an isolated pair of neutral Cr and Ge atoms (lowest electronic state found) was studied in scalar-relativistic r2SCAN, where its HOMO eigenvalue at an interatomic distance of 0.6 Å equals -4.80 eV, its HOMO eigenvalue at an interatomic distance of 0.7 Å equals -4.71 eV, its HOMO eigenvalue at an interatomic distance of 0.8 Å equals -4.65 eV, its HOMO eigenvalue at an interatomic distance of 0.9 Å equals -4.27 eV, its HOMO eigenvalue at an interatomic distance of 1 Å equals -2.99 eV and its HOMO eigenvalue at an interatomic distance of 1.1 Å equals -3.95 eV.